First-principles data

* four-coordinate vacancy in HfO2 at a relative chemical potential Δμ(O) of −3 eV: VASP (PBEsol, Makov-Payne) thermodynamic trap depth for the first electron 1.83 eV, vertical trap depth of the first electron 2.94 eV, U (correlation energy) 0.350 eV, binding energy Eb 0.000 eV